DFT results

Task: estimate the DFT (r2SCAN) result for La4Ag2S in C2/m.
Answer: unscreened plasma frequency 2.28 eV, Fermi-surface rms average of vF 2.70 ×10⁵ m/s, product of electrical resistivity ρ and carrier mean free path λ 27.6 ×10⁻¹⁶ Ω m², ħω_p,min 1.75 eV, ħω_p (max) 2.72 eV and best-axis ρλ 19.9 ×10⁻¹⁶ Ω m²

Task: estimate the DFT (r2SCAN) result for PdPtAuBi in F-43m, No. 216.
Answer: per-atom electron population of the occupied Pd(4d) states 9.4, DOS-weighted average of E − EF over occupied Pd 4d states -2.64 eV, per-atom electron population of the occupied Pt(5d) states 9.2, DOS-weighted average of E − EF over occupied Pt 5d states -2.90 eV, per-atom electron population of the occupied Au(5d) states 9.7 and DOS-weighted average of E − EF over occupied Au 5d states -4.33 eV